Task: estimate the r2SCAN+rVV10 result for fluorinated bixbyite Y2O3(111), with 3.1 bridging F per nm², after adsorbing 4.1 HF per nm² (1.94 nm² cell) (remark: a rebuilt layer, which a real surface needn't reach; from a provisional projection).
Answer: mean ICOHP of the intact back bonds to Y before the modification (surface O bonded to 1 H of the added atoms) -4.34 eV and mean ICOHP of the intact back bonds to Y after the modification (surface O bonded to 1 H of the added atoms) -2.58 eV